Mn$_{2}$Ir$_{3}$Pt$_{3}$B$_{2}$ (manganese iridium platinum boride) (space group P4mm) by DFT-PBE => magnetic moment per atom 0.98 Bohr magnetons per atom
Co-Rh-Ni-Al compound CoRhNiAl$_{3}$ (space group P4mm) by DFT (LDA) => magnetic moment per atom 0.04 Bohr magnetons per atom
FeGe$_{2}$ (iron germanide) (space group Fmmm), biaxial ε$_{∥}$ = +1%, (110) plane by DFT-PBEsol => magnetic moment per atom 0.00 Bohr magnetons per atom
RbFeTa$_{2}$O$_{7}$ (rubidium iron tantalum oxide) (space group Pmc2$_{1}$) by DFT-r2SCAN => magnetic moment per atom 0.00 Bohr magnetons per atom
BaSrCr$_{2}$O$_{6}$ (barium strontium chromium oxide) (space group Fm$\bar{3}$m) by DFT-PBEsol (remark: not the ground state) => magnetic moment per atom 0.40 Bohr magnetons per atom
In$_{2}$RuFeO$_{6}$ (indium ruthenium iron oxide) (space group R3) by WC => magnetic moment per atom 0.36 Bohr magnetons per atom
Rh-Fe compound RhFe (space group Cmmm) by DFT (LDA) => magnetic moment per atom 1.47 Bohr magnetons per atom; vs measured: RhFe (CsCl-type, Pm-3m): saturation moment per atom = 1.85 μB (polycrystal, 52.0 at.% Rh; high-temperature ferromagnetic phase, extrapolated to 0 K, magnetization)
Sr$_{3}$MnFeO$_{6}$ (strontium manganese iron oxide) (space group R$\bar{3}$c) by DFT-r2SCAN => magnetic moment per atom 0.64 Bohr magnetons per atom